When a TmTl(100) (Pm-3m)/4H SiC(11-20) junction is calculated with r²SCAN+rVV10 (remark: this method failed a lab check: work of separation), the W<sub>sep</sub> is 3.90 J/m2.